Computed values

DFT (PBE) predicts that Pd2In3 (space group P-3m1) has a lattice constant a of 4.610 Å and a lattice constant c of 5.621 Å. Experimentally, it has a = 4.535, c = 5.512 Å (D5_13).

r2SCAN meta-GGA gives AuInO2 (space group R-3m) a lattice constant a of 3.325 Å and a lattice constant c of 18.58 Å.

DFT (PBE) gives AuIn2 (space group P4/nmm) a lattice constant a of 3.542 Å and a lattice constant c of 11.47 Å.

DFT-LDA gives Cd substituting for Ag (site 2 of 2) in Ag3Cu3Sn2 (space group Pmm2) (under -0.75% of biaxial strain in the (100) plane (on the ordered crystal's own axes), 1 in 12) a lattice constant a of 4.499 Å, a lattice constant b of 5.672 Å, a lattice constant c of 4.853 Å, a mean distance from the doped site to its 12 nearest neighbours of 2.830 Å and a change in volume per atom of 0.361 %.